First-principles data

Zr2CO (space group R-3m), at 4 GPa by GGA-PBEsol → resistivity–mean free path product in the basal plane 8.727 10⁻¹⁶ Ω m², c-axis resistivity scaling figure of merit (ρ0λ) 22.25 10⁻¹⁶ Ω m²
CaF2-type CoSi2, (111) in-plane biaxial strain of +2%, no out-of-plane cell relaxation by LDA → resistivity–mean free path product in the basal plane 9.398 10⁻¹⁶ Ω m², c-axis resistivity scaling figure of merit (ρ0λ) 9.231 10⁻¹⁶ Ω m², ΔE vs. the undeformed cell 13.90 meV per atom, avg. in-plane stress (+ = tension) 8.659 GPa
PdNiCuSi (space group I-4m2) by r²SCAN → resistivity–mean free path product in the basal plane 11.00 10⁻¹⁶ Ω m², c-axis resistivity scaling figure of merit (ρ0λ) 5.979 10⁻¹⁶ Ω m²
α-Ti (space group P63/mmc) by r²SCAN → resistivity–mean free path product in the basal plane 13.04 10⁻¹⁶ Ω m², c-axis resistivity scaling figure of merit (ρ0λ) 10.38 10⁻¹⁶ Ω m²
NiRh2Ga3 (space group P4/mmm) by GGA-PBEsol → resistivity–mean free path product in the basal plane 10.93 10⁻¹⁶ Ω m², Poisson's ratio (Hill) 0.376, longitudinal wave velocity of the polycrystalline aggregate 5.144 km s⁻¹, transverse sound velocity vt of the polycrystalline aggregate 2.295 km s⁻¹, θD from the mean sound velocity 328.4 K
MgZrGa2 (space group P4/mmm) by r²SCAN → resistivity–mean free path product in the basal plane 15.51 10⁻¹⁶ Ω m², c-axis resistivity scaling figure of merit (ρ0λ) 13.80 10⁻¹⁶ Ω m²
CuO (space group P42/mmc) by GGA-PBEsol → resistivity–mean free path product in the basal plane 15.62 10⁻¹⁶ Ω m², c-axis resistivity scaling figure of merit (ρ0λ) 7.898 10⁻¹⁶ Ω m²
AgGaSn2 (space group P4/mmm) by r²SCAN → resistivity–mean free path product in the basal plane 7.895 10⁻¹⁶ Ω m², c-axis resistivity scaling figure of merit (ρ0λ) 14.06 10⁻¹⁶ Ω m²
Mo2InC (space group R3m) by r²SCAN → resistivity–mean free path product in the basal plane 9.143 10⁻¹⁶ Ω m², c-axis resistivity scaling figure of merit (ρ0λ) 23.45 10⁻¹⁶ Ω m²
MoNiAl2 (space group Fm-3m), ε_biax = +2% in the (001) plane by r²SCAN → resistivity–mean free path product in the basal plane 7.123 10⁻¹⁶ Ω m², c-axis resistivity scaling figure of merit (ρ0λ) 7.197 10⁻¹⁶ Ω m², avg. in-plane stress (+ = tension) 4.261 GPa
TiCoAgCu (space group P4mm), under an applied pressure of 6 GPa by GGA-PBEsol → resistivity–mean free path product in the basal plane 9.491 10⁻¹⁶ Ω m², c-axis resistivity scaling figure of merit (ρ0λ) 23.60 10⁻¹⁶ Ω m²
BaPdSb (space group P-6m2) by r²SCAN → resistivity–mean free path product in the basal plane 13.96 10⁻¹⁶ Ω m², c-axis resistivity scaling figure of merit (ρ0λ) 78.54 10⁻¹⁶ Ω m²
Mo2Ge (space group I4/mmm) by r²SCAN → resistivity–mean free path product in the basal plane 9.177 10⁻¹⁶ Ω m², c-axis resistivity scaling figure of merit (ρ0λ) 9.251 10⁻¹⁶ Ω m²
CaPtP (space group P63/mmc) by GGA-PBEsol → resistivity–mean free path product in the basal plane 9.368 10⁻¹⁶ Ω m², c-axis resistivity scaling figure of merit (ρ0λ) 65.91 10⁻¹⁶ Ω m², Poisson's ratio (Hill) 0.329, longitudinal wave velocity of the polycrystalline aggregate 4.502 km s⁻¹, transverse sound velocity vt of the polycrystalline aggregate 2.271 km s⁻¹, θD from the mean sound velocity 281.3 K
Mg2Pd (space group I4/mmm) by GGA-PBEsol → resistivity–mean free path product in the basal plane 9.226 10⁻¹⁶ Ω m², c-axis resistivity scaling figure of merit (ρ0λ) 11.30 10⁻¹⁶ Ω m²
IrPt (space group R-3m) by GGA-PBEsol → resistivity–mean free path product in the basal plane 4.372 10⁻¹⁶ Ω m², c-axis resistivity scaling figure of merit (ρ0λ) 3.873 10⁻¹⁶ Ω m²
Ir3ZnGa2 (space group P4/mmm) by GGA-PBEsol → resistivity–mean free path product in the basal plane 13.72 10⁻¹⁶ Ω m², c-axis resistivity scaling figure of merit (ρ0λ) 17.01 10⁻¹⁶ Ω m², Poisson's ratio (Hill) 0.317, longitudinal wave velocity of the polycrystalline aggregate 4.885 km s⁻¹, transverse sound velocity vt of the polycrystalline aggregate 2.526 km s⁻¹, θD from the mean sound velocity 352.9 K
CaYB4 (space group P6/mmm) by GGA-PBEsol → resistivity–mean free path product in the basal plane 13.32 10⁻¹⁶ Ω m², c-axis resistivity scaling figure of merit (ρ0λ) 75.44 10⁻¹⁶ Ω m², Poisson's ratio (Hill) 0.157, longitudinal wave velocity of the polycrystalline aggregate 8.937 km s⁻¹, transverse sound velocity vt of the polycrystalline aggregate 5.703 km s⁻¹, θD from the mean sound velocity 816.7 K
Nb2Zn (space group I4/mcm) by GGA-PBEsol → resistivity–mean free path product in the basal plane 14.76 10⁻¹⁶ Ω m², c-axis resistivity scaling figure of merit (ρ0λ) 8.266 10⁻¹⁶ Ω m², Poisson's ratio (Hill) 0.284, longitudinal wave velocity of the polycrystalline aggregate 5.886 km s⁻¹, transverse sound velocity vt of the polycrystalline aggregate 3.234 km s⁻¹, θD from the mean sound velocity 423.0 K
Ti2AlN (space group R3m) by GGA-PBEsol → resistivity–mean free path product in the basal plane 12.78 10⁻¹⁶ Ω m², c-axis resistivity scaling figure of merit (ρ0λ) 18.93 10⁻¹⁶ Ω m², total energy with respect to the P63/mmc structure 22.62 meV per atom
fcc Pt, (111) in-plane biaxial strain of +2.25%, no out-of-plane cell relaxation by MGGAC → resistivity–mean free path product in the basal plane 4.452 10⁻¹⁶ Ω m², c-axis resistivity scaling figure of merit (ρ0λ) 3.568 10⁻¹⁶ Ω m²
Ti2CGe (space group R3m) by r²SCAN → resistivity–mean free path product in the basal plane 9.560 10⁻¹⁶ Ω m², c-axis resistivity scaling figure of merit (ρ0λ) 24.56 10⁻¹⁶ Ω m²
PtRh (space group R-3m) by r²SCAN → resistivity–mean free path product in the basal plane 3.626 10⁻¹⁶ Ω m², c-axis resistivity scaling figure of merit (ρ0λ) 3.524 10⁻¹⁶ Ω m²
HfZrMoRh (space group P4mm) by r²SCAN → resistivity–mean free path product in the basal plane 10.70 10⁻¹⁶ Ω m², c-axis resistivity scaling figure of merit (ρ0λ) 13.82 10⁻¹⁶ Ω m²
YPt2B2C (space group I4/mmm) by GGA-PBEsol → resistivity–mean free path product in the basal plane 12.03 10⁻¹⁶ Ω m², c-axis resistivity scaling figure of merit (ρ0λ) 10.58 10⁻¹⁶ Ω m², Poisson's ratio (Hill) 0.323, longitudinal wave velocity of the polycrystalline aggregate 5.509 km s⁻¹, transverse sound velocity vt of the polycrystalline aggregate 2.816 km s⁻¹, θD from the mean sound velocity 403.2 K
LaCuSb (space group P-6m2) by r²SCAN → resistivity–mean free path product in the basal plane 18.50 10⁻¹⁶ Ω m², c-axis resistivity scaling figure of merit (ρ0λ) 18.52 10⁻¹⁶ Ω m²
ScPd2Ag (space group P4/mmm), same cell size and shape as ScPd2Cu by GGA-PBEsol → resistivity–mean free path product in the basal plane 44.13 10⁻¹⁶ Ω m², c-axis resistivity scaling figure of merit (ρ0λ) 52.02 10⁻¹⁶ Ω m²
ScPt2In (space group I-4m2) by r²SCAN → resistivity–mean free path product in the basal plane 13.22 10⁻¹⁶ Ω m², c-axis resistivity scaling figure of merit (ρ0λ) 23.25 10⁻¹⁶ Ω m²
CoCuAl2 (space group P4/mmm), same cell size and shape as TiCuAl2 by GGA-PBEsol (remark: doubtful: two programs disagree under PBEsol) → resistivity–mean free path product in the basal plane 11.04 10⁻¹⁶ Ω m²
TaAgAl (space group I4mm), same cell size and shape as TaPtAl by r2SCAN+D3(BJ) → resistivity–mean free path product in the basal plane 11.10 10⁻¹⁶ Ω m², c-axis resistivity scaling figure of merit (ρ0λ) 29.03 10⁻¹⁶ Ω m²
AgGaTe2 (space group R-3m) by r²SCAN → resistivity–mean free path product in the basal plane 13.17 10⁻¹⁶ Ω m², c-axis resistivity scaling figure of merit (ρ0λ) 14.37 10⁻¹⁶ Ω m²
PdCu (space group P-6m2) by vdW-DF2 → resistivity–mean free path product in the basal plane 8.428 10⁻¹⁶ Ω m², c-axis resistivity scaling figure of merit (ρ0λ) 13.32 10⁻¹⁶ Ω m²